Compound & Case & Theory & Remark & Core-level C 1s binding-energy shift (relative to C bonded to H and 2 N in gaseous triazole, 1.32 and 1.34 Å from its heavy neighbours) [eV] \\
\hline
hydroxyl-terminated α-Al$_2$O$_3$(0001) at a bridging OH coverage of 15.3 nm⁻² & C atom (in a molecule with no bond to the surface; bonded to H and 2 N; C-N 1.33 to 1.34 Å) of intact adsorbed 1,2,4-triazole, surface coverage 0.73 nm⁻² & PBEsol ΔSCF on r2SCAN+rVV10 geometries & not checked against measurements & -1.52 \\